Ni2Cu7 (space group P-62m), neutral Cu-on-Ni antisite, 27-atom cell, Ni-rich by MACE-MPA-0 (machine-learned potential) -> E_f -0.17 eV
hexagonal SnGaMg14 (space group P-6m2), neutral vacant Mg site (next to 12 Mg), 32-atom supercell, elemental reference states by DFT-HSE06 (remark: doubtful: it includes the strain energy of another functional's geometry) -> E_f 0.87 eV
Ti5Pt3 (space group P-4m2), neutral Ti vacancy (6-fold site), 32-atom cell, Pt-rich by DFT-PBEsol -> E_f 1.74 eV
triclinic CuPt2 (space group P-1), neutral vacant Cu site (next to 2 Cu and 10 Pt), Pt-rich environment, 36 atoms per supercell by DFT-HSE06 (remark: doubtful: it includes the strain energy of another functional's geometry) -> E_f 0.97 eV
monoclinic GaIn2Se3 (space group C2/m), neutral vacant In site (next to 1 In and 3 Se), 36-atom supercell, elemental reference states by DFT (LDA) (remark: doubtful: it includes the strain energy of another functional's geometry) -> E_f 3.14 eV
Sn6Ge7Si3 (space group Pm), neutral Ge vacancy (site 2 of 7), 32-atom cell, from the pure elements by MS1 (remark: doubtful: it includes the strain energy of another functional's geometry) -> E_f 1.86 eV
orthorhombic Mn (manganese) (space group Cmcm), neutral B interstitial, 24-atom supercell, elemental reference states by DFT (LDA) (remark: doubtful: it includes the strain energy of another functional's geometry) -> E_f 0.25 eV
rhombohedral Y3MgBa3Se8 (space group R-3m), neutral Mg on the Se site (6-fold site), 30-atom supercell, elemental reference states by DFT-HSE06 (remark: doubtful: it includes the strain energy of another functional's geometry) -> E_f 6.71 eV